Computed values

Compound	Symmetry	Method	Result
hexagonal IrThGe	No. 189	PBEsol	smallest principal value of the phonon-limited resistivity tensor at 300 K 31.91 μΩ-cm; maximum-to-minimum directional resistivity ratio 1.78; phonon-limited electrical resistivity at 77 K from the Ziman formula 9.37 μΩ-cm; phonon-limited TCR at 300 K 0.344 % per K; Drude scattering time τ at 300 K 20.6 fs; plasma frequency (PBEsol) 2.30 eV
hexagonal SnRh	No. 189	PBEsol	smallest principal value of the phonon-limited resistivity tensor at 300 K 2.31 μΩ-cm; maximum-to-minimum directional resistivity ratio 18.80; phonon-limited electrical resistivity at 77 K from the Ziman formula 1.12 μΩ-cm; phonon-limited TCR at 300 K 0.35 % per K; Drude scattering time τ at 300 K 28.4 fs; plasma frequency (PBEsol) 5.24 eV
tetragonal TiZrAs	No. 139	r2SCAN	smallest principal value of the phonon-limited resistivity tensor at 300 K 15.22 μΩ-cm
Hf3CdC	Pm-3m	PBEsol	smallest principal value of the phonon-limited resistivity tensor at 300 K 27.27 μΩ-cm; maximum-to-minimum directional resistivity ratio 1.00; electrical resistivity of a square nanowire 8 nm wide at 300 K 42.3 μΩ-cm
hexagonal Pd6PrSi4	No. 187	r2SCAN	smallest principal value of the phonon-limited resistivity tensor at 300 K 23.07 μΩ-cm; maximum-to-minimum directional resistivity ratio 1.85; r2SCAN electron-phonon resistivity at 77 K in the Ziman approximation 5.15 μΩ-cm; temperature coefficient of the phonon-limited resistivity at 300 K in r2SCAN 0.369 % per K; Drude relaxation time at 300 K (r2SCAN) 11.2 fs; r2SCAN plasma frequency 3.63 eV
B27 CuY	-	r2SCAN	smallest principal value of the phonon-limited resistivity tensor at 300 K 39.55 μΩ-cm; maximum-to-minimum directional resistivity ratio 1.26; r2SCAN electron-phonon resistivity at 77 K in the Ziman approximation 8.43 μΩ-cm; temperature coefficient of the phonon-limited resistivity at 300 K in r2SCAN 0.35 % per K; Drude relaxation time at 300 K (r2SCAN) 11.6 fs; r2SCAN plasma frequency 3.07 eV
antiperovskite Sc3InN	Pm-3m	PBEsol	smallest principal value of the phonon-limited resistivity tensor at 300 K 19.55 μΩ-cm; maximum-to-minimum directional resistivity ratio 1.00; phonon-limited electrical resistivity at 77 K from the Ziman formula 1.46 μΩ-cm; phonon-limited TCR at 300 K 0.43 % per K; Drude scattering time τ at 300 K 28.4 fs; plasma frequency (PBEsol) 2.97 eV
hexagonal PtYP	No. 187	PBEsol	smallest principal value of the phonon-limited resistivity tensor at 300 K 26.67 μΩ-cm; maximum-to-minimum directional resistivity ratio 1.22; electrical resistivity of a square nanowire 8 nm wide at 300 K 35.5 μΩ-cm
Y3GaBr3	Pm-3m	PBEsol	smallest principal value of the phonon-limited resistivity tensor at 300 K 29.87 μΩ-cm; maximum-to-minimum directional resistivity ratio 1.00; phonon-limited electrical resistivity at 77 K from the Ziman formula 5.36 μΩ-cm; phonon-limited TCR at 300 K 0.35 % per K; Drude scattering time τ at 300 K 19.8 fs; plasma frequency (PBEsol) 2.87 eV
tetragonal SnZrTe	No. 129	PBEsol	smallest principal value of the phonon-limited resistivity tensor at 300 K 21.24 μΩ-cm; maximum-to-minimum directional resistivity ratio 7.55; phonon-limited electrical resistivity at 77 K from the Ziman formula 4.84 μΩ-cm; phonon-limited TCR at 300 K 0.36 % per K; Drude scattering time τ at 300 K 29.0 fs; plasma frequency (PBEsol) 2.38 eV
tetragonal Cu2KSe2	No. 139	PBEsol	smallest principal value of the phonon-limited resistivity tensor at 300 K 35.58 μΩ-cm; maximum-to-minimum directional resistivity ratio 6.77; phonon-limited electrical resistivity at 77 K from the Ziman formula 10.14 μΩ-cm; phonon-limited TCR at 300 K 0.35 % per K; Drude scattering time τ at 300 K 13.4 fs; plasma frequency (PBEsol) 2.72 eV
Ti2SnC	P-6m2	PBEsol	smallest principal value of the phonon-limited resistivity tensor at 300 K 11.09 μΩ-cm; maximum-to-minimum directional resistivity ratio 3.25; phonon-limited electrical resistivity at 77 K from the Ziman formula 1.38 μΩ-cm; phonon-limited TCR at 300 K 0.43 % per K; Drude scattering time τ at 300 K 17.7 fs; plasma frequency (PBEsol) 4.38 eV
Li2NiH4	I4/mmm	PBEsol	smallest principal value of the phonon-limited resistivity tensor at 300 K 6.72 μΩ-cm; maximum-to-minimum directional resistivity ratio 2.14; phonon-limited electrical resistivity at 77 K from the Ziman formula 0.43 μΩ-cm; phonon-limited TCR at 300 K 0.59 % per K; Drude scattering time τ at 300 K 25.9 fs; plasma frequency (PBEsol) 4.81 eV
cubic RhCaH3	No. 221	PBEsol	smallest principal value of the phonon-limited resistivity tensor at 300 K 2.19 μΩ-cm; maximum-to-minimum directional resistivity ratio 1.00; phonon-limited electrical resistivity at 77 K from the Ziman formula 0.16 μΩ-cm; phonon-limited TCR at 300 K 0.671 % per K; Drude scattering time τ at 300 K 59.0 fs; plasma frequency (PBEsol) 6.15 eV
hexagonal Rh2Tc	No. 194	r2SCAN	smallest principal value of the phonon-limited resistivity tensor at 300 K 8.92 μΩ-cm; maximum-to-minimum directional resistivity ratio 3.19; r2SCAN electron-phonon resistivity at 77 K in the Ziman approximation 1.43 μΩ-cm; temperature coefficient of the phonon-limited resistivity at 300 K in r2SCAN 0.373 % per K; Drude relaxation time at 300 K (r2SCAN) 7.6 fs; r2SCAN plasma frequency 7.45 eV
hexagonal Ir3Sc3SiP2	No. 189	r2SCAN	smallest principal value of the phonon-limited resistivity tensor at 300 K 15.40 μΩ-cm; maximum-to-minimum directional resistivity ratio 6.82; r2SCAN electron-phonon resistivity at 77 K in the Ziman approximation 5.50 μΩ-cm; temperature coefficient of the phonon-limited resistivity at 300 K in r2SCAN 0.37 % per K; Drude relaxation time at 300 K (r2SCAN) 10.9 fs; r2SCAN plasma frequency 3.55 eV
rhombohedral W2TiC3	No. 160	PBEsol	smallest principal value of the phonon-limited resistivity tensor at 300 K 23.02 μΩ-cm; maximum-to-minimum directional resistivity ratio 3.22; electrical resistivity of a square nanowire 8 nm wide at 300 K 62.5 μΩ-cm
rhombohedral Hf2GeTe2	No. 166	r2SCAN	smallest principal value of the phonon-limited resistivity tensor at 300 K 17.71 μΩ-cm; maximum-to-minimum directional resistivity ratio 3.61; r2SCAN electron-phonon resistivity at 77 K in the Ziman approximation 3.98 μΩ-cm; temperature coefficient of the phonon-limited resistivity at 300 K in r2SCAN 0.36 % per K; Drude relaxation time at 300 K (r2SCAN) 16.3 fs; r2SCAN plasma frequency 3.59 eV
trigonal IrW2Ta3	No. 164	PBEsol	smallest principal value of the phonon-limited resistivity tensor at 300 K 11.39 μΩ-cm; maximum-to-minimum directional resistivity ratio 1.17; phonon-limited electrical resistivity at 77 K from the Ziman formula 1.88 μΩ-cm; phonon-limited TCR at 300 K 0.36 % per K; Drude scattering time τ at 300 K 17.9 fs; plasma frequency (PBEsol) 4.66 eV
hexagonal Hg2Sr2I	No. 194	PBEsol	smallest principal value of the phonon-limited resistivity tensor at 300 K 36.47 μΩ-cm; maximum-to-minimum directional resistivity ratio 38.38; phonon-limited electrical resistivity at 77 K from the Ziman formula 12.72 μΩ-cm; phonon-limited TCR at 300 K 0.338 % per K; Drude scattering time τ at 300 K 8.8 fs; plasma frequency (PBEsol) 3.20 eV
ZrIn	P4/mmm	PBEsol	smallest principal value of the phonon-limited resistivity tensor at 300 K 12.87 μΩ-cm; maximum-to-minimum directional resistivity ratio 2.52; phonon-limited electrical resistivity at 77 K from the Ziman formula 2.79 μΩ-cm; phonon-limited TCR at 300 K 0.355 % per K; Drude scattering time τ at 300 K 12.1 fs; plasma frequency (PBEsol) 5.02 eV
tetragonal Ga3Zr	No. 139	PBEsol	smallest principal value of the phonon-limited resistivity tensor at 300 K 12.85 μΩ-cm; maximum-to-minimum directional resistivity ratio 1.07; phonon-limited electrical resistivity at 77 K from the Ziman formula 2.09 μΩ-cm; phonon-limited TCR at 300 K 0.36 % per K; Drude scattering time τ at 300 K 14.5 fs; plasma frequency (PBEsol) 5.08 eV
trigonal NiLi2N	No. 164	PBEsol	smallest principal value of the phonon-limited resistivity tensor at 300 K 1.53 μΩ-cm; maximum-to-minimum directional resistivity ratio 18.74; electrical resistivity of a square nanowire 8 nm wide at 300 K 3.6 μΩ-cm
tetragonal AlGaNa	No. 129	PBEsol	smallest principal value of the phonon-limited resistivity tensor at 300 K 13.15 μΩ-cm; maximum-to-minimum directional resistivity ratio 3.84; phonon-limited electrical resistivity at 77 K from the Ziman formula 2.87 μΩ-cm; phonon-limited TCR at 300 K 0.36 % per K; Drude scattering time τ at 300 K 10.6 fs; plasma frequency (PBEsol) 5.15 eV